Computed values

polar orthorhombic (Pca21) HfO₂ with N on 3.12% of the anion sites and F on 3.12% of the anion sites, polarization flipped uniformly in a stress-free Hf₃₂O₆₀N₂F₂ cell, polar layers and nonpolar spacers trading roles by r2SCAN+rVV10 (remark: not checked against measurements; another path to the same state is lower) => ferroelectric switching barrier 109.1 meV per formula unit
solute Ga atom at the [001] symmetric tilt CSL boundary Σ17(410) in fcc Cu, one solute per 0.79 nm² of boundary area by r2SCAN meta-GGA (remark: this method missed its lab check) => energy change on moving the solute from a substitutional site in bulk Cu to the most stable segregation site -0.17 eV
amorphous In-Ga-Zn oxide (In:Ga:Zn = 3:1:1), O atom (bonded to 2 In and 2 Zn; 3.87 Å from the defect) at interstitial H (charge +1; as a hydroxyl; nearest metals In at 2.5 Å, Ga at 2.6 Å, In at 2.7 Å, In at 2.7 Å and In at 2.7 Å) by r2SCAN meta-GGA (remark: such values missed their lab check; a learned potential made the glass) => ¹⁷O quadrupole coupling constant (C_Q) 2.49 MHz, asymmetry parameter η of the electric field gradient tensor 0.27
the fourth transition state in the aqueous cleavage of the Si-N bond of Si(CH3)(NH2)2-NHSiH3 (a cluster model of SiCN) by HF2⁻ with NH4⁺, 3 further explicit waters, etchant at 1 mol/L, its parts already together, associative path; at this point: H transfer by ωB97M-V/SMD//B3LYP-D4 => WBI(Si–N_leaving) 0.51, IAO charge on the central Si atom 1.74 e, IAO charge on the leaving N -1.04 e
one Ni atom adsorbed on the Co(0001) slab with an applied equibiaxial tensile strain of 1.5% by RPBE (remark: the same calculation in r2SCAN+rVV10 missed its lab check on metal adatoms) => ΔE_ads from the free atom (negative = exothermic) -3.297 eV
adsorbed Si₂Cl₆ → adsorbed SiCl₂SiCl₃ + adsorbed Cl on Co/Si-terminated CoSi(100) bearing 2.6 Me-amd ligands per nm², 1.56 nm² cell, Me-amd: N,N'-dimethylacetamidinate by RPBE//rev-vdW-DF2 (remark: the saddle has no imaginary mode on a rigid slab) => ETS relative to the gas-phase reactant 2.20 eV
bare Pd(111), C atom (bonded to 3 C and Ru) of intact adsorbed Ru(EtCp)2, coverage 0.95 per nm² by r2SCAN ΔSCF on r2SCAN+rVV10 geometries (remark: not checked against measurements; partly dissociated, with a bond stretched by over 18%) => core-level C 1s binding-energy shift (relative to C bonded to 3 C and Ru in gaseous Ru(EtCp)2, after adding the adsorbate-free surface's work function) -0.05 eV, initial-state part of the C 1s shift (relative to C bonded to 3 C and Ru in gaseous Ru(EtCp)2, after adding the adsorbate-free surface's work function) 2.25 eV, final-state (screening) part of the C 1s shift (relative to C bonded to 3 C and Ru in gaseous Ru(EtCp)2, after adding the adsorbate-free surface's work function) -2.30 eV
α-cristobalite SiO₂(101) with a single-silanol density of 4.9 nm⁻², band of the O-H stretch of weakly hydrogen-bonded OH bonded to Si (the higher in wavenumber of 2 such; 3 modes per cell) at the reacting site before the step Al-O-H* + HfCl4 → Al-O-HfCl3* + HCl (earlier: AlMe3 monomer binds at O-H and loses Me as CH4, then H2O replaces the grafted group's Me with OH, releasing CH4 (twice)), 1.6 nm² surface cell by r2SCAN+rVV10 (remark: such values missed their lab check in r2SCAN+rVV10) => harmonic vibrational frequency (intensity-weighted average) 3773 1/cm, harmonic frequency with H replaced by D 2749 1/cm